Relaxed structures from a DFT study of NiCl2 adsorbed on Al-terminated Ni2Al3(10-11)

They can include metastable forms and reference structures, such as a clean host or a free molecule. Learned potentials proposed many of the starting structures, and made any amorphous part.

A slab (Al60Cl2Ni31), relaxed in rev-vdW-DF2 with the first 50 atoms held:
93
Lattice="11.7163 0 0 -5.5533 10.3166 0 0 0 25" pbc="T T F"
Al 5.361 1.13 6
Al 1.908 3.193 6
Al -1.546 5.256 6
Al 6.716 7.32 6
Al 3.262 9.383 6
Al 2.685 0.572 6.107
Al 8.154 1.882 6.054
Al -0.769 2.635 6.107
Al 4.7 3.946 6.054
Al 7.493 4.698 6.107
Al 1.246 6.009 6.054
Al 4.039 6.762 6.107
Al -2.208 8.072 6.054
Al 0.585 8.825 6.107
Al 6.055 10.136 6.054
Ni 9.837 0.777 7.418
Ni 6.383 2.841 7.418
Ni 2.929 4.904 7.418
Ni -0.524 6.967 7.418
Ni -3.978 9.031 7.418
Ni 7.162 0.221 7.528
Ni 3.708 2.284 7.528
Ni 0.254 4.348 7.528
Ni -3.2 6.411 7.528
Ni 5.063 8.474 7.528
Al 2.598 0.427 8.839
Al -0.856 2.49 8.839
Al 7.407 4.553 8.839
Al 3.953 6.617 8.839
Al 0.499 8.68 8.839
Al 5.391 1.179 8.892
Al 8.184 1.932 8.946
Al 1.937 3.243 8.892
Al 4.73 3.995 8.946
Al -1.517 5.306 8.892
Al 1.276 6.059 8.946
Al 6.746 7.369 8.892
Al -2.178 8.122 8.946
Al 3.292 9.433 8.892
Al 6.085 10.185 8.946
Ni 7.074 0.074 10.257
Ni 3.62 2.138 10.257
Ni 0.166 4.201 10.257
Ni -3.287 6.264 10.257
Ni 4.975 8.328 10.257
Ni 0.945 1.582 10.366
Ni 9.207 3.645 10.366
Ni 5.753 5.708 10.366
Ni 2.299 7.771 10.366
Ni -1.155 9.835 10.366
Al 8.109 1.804 11.641
Al 1.199 5.932 11.641
Al -2.262 7.988 11.635
Al 6.007 10.047 11.635
Al 5.442 1.222 11.744
Al -0.842 2.504 11.707
Al 1.951 3.308 11.744
Al 4.641 3.846 11.696
Al 7.421 4.571 11.701
Al 3.961 6.638 11.701
Al 0.504 8.698 11.707
Al 2.634 0.487 11.765
Al -1.493 5.345 11.774
Al 6.767 7.405 11.763
Al 3.315 9.472 11.774
Ni 0.84 1.366 13.197
Ni 9.121 3.452 13.203
Ni 5.651 5.537 13.21
Ni 2.17 7.605 13.203
Ni -1.294 9.64 13.197
Ni 9.859 0.875 13.275
Ni 6.422 2.965 13.253
Ni 3.021 4.997 13.253
Ni -0.449 7.033 13.275
Ni -3.939 9.096 13.255
Al 5.171 1.234 14.385
Al 7.913 1.614 14.409
Al -0.654 2.704 14.445
Al 2.089 3.075 14.384
Al 7.568 4.765 14.447
Al 1.125 5.67 14.408
Al 4.063 6.859 14.447
Al -2.362 7.768 14.403
Al 0.592 8.959 14.446
Al 5.86 9.856 14.403
Al -1.515 5.215 14.48
Al 6.706 7.304 14.469
Al 3.21 9.391 14.48
Al 2.596 0.423 14.694
Al 4.677 3.907 14.717
Ni 3.629 2.152 15.924
Cl 2.56 0.364 17.005
Cl 4.698 3.942 17.024

A slab (Al60Cl2Ni31), relaxed in rev-vdW-DF2 with the first 50 atoms held:
93
Lattice="11.7163 0 0 -5.5533 10.3166 0 0 0 25" pbc="T T F"
Al 5.361 1.13 6
Al 1.908 3.193 6
Al -1.546 5.256 6
Al 6.716 7.32 6
Al 3.262 9.383 6
Al 2.685 0.572 6.107
Al 8.154 1.882 6.054
Al -0.769 2.635 6.107
Al 4.7 3.946 6.054
Al 7.493 4.698 6.107
Al 1.246 6.009 6.054
Al 4.039 6.762 6.107
Al -2.208 8.072 6.054
Al 0.585 8.825 6.107
Al 6.055 10.136 6.054
Ni 9.837 0.777 7.418
Ni 6.383 2.841 7.418
Ni 2.929 4.904 7.418
Ni -0.524 6.967 7.418
Ni -3.978 9.031 7.418
Ni 7.162 0.221 7.528
Ni 3.708 2.284 7.528
Ni 0.254 4.348 7.528
Ni -3.2 6.411 7.528
Ni 5.063 8.474 7.528
Al 2.598 0.427 8.839
Al -0.856 2.49 8.839
Al 7.407 4.553 8.839
Al 3.953 6.617 8.839
Al 0.499 8.68 8.839
Al 5.391 1.179 8.892
Al 8.184 1.932 8.946
Al 1.937 3.243 8.892
Al 4.73 3.995 8.946
Al -1.517 5.306 8.892
Al 1.276 6.059 8.946
Al 6.746 7.369 8.892
Al -2.178 8.122 8.946
Al 3.292 9.433 8.892
Al 6.085 10.185 8.946
Ni 7.074 0.074 10.257
Ni 3.62 2.138 10.257
Ni 0.166 4.201 10.257
Ni -3.287 6.264 10.257
Ni 4.975 8.328 10.257
Ni 0.945 1.582 10.366
Ni 9.207 3.645 10.366
Ni 5.753 5.708 10.366
Ni 2.299 7.771 10.366
Ni -1.155 9.835 10.366
Al 8.103 1.792 11.631
Al 4.638 3.868 11.645
Al -2.248 7.978 11.634
Al 6.003 10.05 11.643
Al 2.603 0.429 11.686
Al -0.834 2.529 11.733
Al 7.41 4.567 11.69
Al 1.186 5.905 11.689
Al 3.961 6.625 11.712
Al 0.508 8.694 11.693
Al 5.413 1.221 11.769
Al 1.965 3.278 11.799
Al -1.504 5.343 11.796
Al 6.772 7.409 11.762
Al 3.317 9.47 11.763
Ni 0.841 1.409 13.187
Ni 9.085 3.451 13.152
Ni 5.667 5.526 13.194
Ni -0.45 7.058 13.238
Ni 2.198 7.605 13.185
Ni -1.269 9.656 13.178
Ni 9.881 0.848 13.27
Ni 6.424 2.935 13.256
Ni 2.95 4.999 13.306
Ni -3.911 9.093 13.265
Al 2.714 0.643 14.414
Al 7.976 1.615 14.405
Al 4.525 3.699 14.414
Al 7.584 4.769 14.435
Al -2.334 7.759 14.405
Al 0.612 8.91 14.442
Al 5.925 9.884 14.424
Al 5.31 1.141 14.47
Al -0.801 2.628 14.521
Al -1.46 5.189 14.519
Al 4.086 6.808 14.464
Al 6.717 7.301 14.461
Al 3.265 9.357 14.465
Al 1.852 3.203 14.58
Al 1.17 5.946 14.639
Ni 0.172 4.205 15.96
Cl 1.703 2.785 16.933
Cl 1.073 6.212 16.905

A slab (Al60Cl2Ni31), relaxed in rev-vdW-DF2 with the first 50 atoms held:
93
Lattice="11.7163 0 0 -5.5533 10.3166 0 0 0 25" pbc="T T F"
Al 5.361 1.13 6
Al 1.908 3.193 6
Al -1.546 5.256 6
Al 6.716 7.32 6
Al 3.262 9.383 6
Al 2.685 0.572 6.107
Al 8.154 1.882 6.054
Al -0.769 2.635 6.107
Al 4.7 3.946 6.054
Al 7.493 4.698 6.107
Al 1.246 6.009 6.054
Al 4.039 6.762 6.107
Al -2.208 8.072 6.054
Al 0.585 8.825 6.107
Al 6.055 10.136 6.054
Ni 9.837 0.777 7.418
Ni 6.383 2.841 7.418
Ni 2.929 4.904 7.418
Ni -0.524 6.967 7.418
Ni -3.978 9.031 7.418
Ni 7.162 0.221 7.528
Ni 3.708 2.284 7.528
Ni 0.254 4.348 7.528
Ni -3.2 6.411 7.528
Ni 5.063 8.474 7.528
Al 2.598 0.427 8.839
Al -0.856 2.49 8.839
Al 7.407 4.553 8.839
Al 3.953 6.617 8.839
Al 0.499 8.68 8.839
Al 5.391 1.179 8.892
Al 8.184 1.932 8.946
Al 1.937 3.243 8.892
Al 4.73 3.995 8.946
Al -1.517 5.306 8.892
Al 1.276 6.059 8.946
Al 6.746 7.369 8.892
Al -2.178 8.122 8.946
Al 3.292 9.433 8.892
Al 6.085 10.185 8.946
Ni 7.074 0.074 10.257
Ni 3.62 2.138 10.257
Ni 0.166 4.201 10.257
Ni -3.287 6.264 10.257
Ni 4.975 8.328 10.257
Ni 0.945 1.582 10.366
Ni 9.207 3.645 10.366
Ni 5.753 5.708 10.366
Ni 2.299 7.771 10.366
Ni -1.155 9.835 10.366
Al 4.649 3.868 11.638
Al 6.011 10.054 11.638
Al 2.599 0.434 11.692
Al 8.105 1.799 11.653
Al -0.836 2.521 11.721
Al 7.424 4.585 11.721
Al 1.171 5.915 11.697
Al 3.959 6.621 11.692
Al -2.254 7.961 11.697
Al 0.515 8.707 11.726
Al 5.412 1.231 11.758
Al 1.973 3.283 11.759
Al -1.491 5.348 11.772
Al 6.764 7.42 11.759
Al 3.327 9.475 11.758
Ni 0.825 1.387 13.194
Ni 9.106 3.476 13.201
Ni 5.639 5.51 13.194
Ni -0.472 7.055 13.229
Ni 2.22 7.608 13.163
Ni -1.261 9.687 13.163
Ni 9.895 0.86 13.272
Ni 6.429 2.93 13.272
Ni 2.954 5.016 13.292
Ni -3.891 9.105 13.292
Al 2.753 0.723 14.416
Al 5.408 1.079 14.449
Al 8.025 1.666 14.45
Al 1.796 3.245 14.442
Al 4.486 3.635 14.403
Al 4.141 6.894 14.416
Al 6.815 7.247 14.442
Al 3.195 9.4 14.449
Al 5.883 9.799 14.403
Al -0.756 2.683 14.495
Al 7.529 4.732 14.495
Al -1.538 5.271 14.473
Al 0.572 8.803 14.529
Al 1.25 5.921 14.691
Al -2.287 8.033 14.691
Ni -0.52 6.974 15.823
Cl 1.375 6.329 16.976
Cl -1.989 8.335 16.976
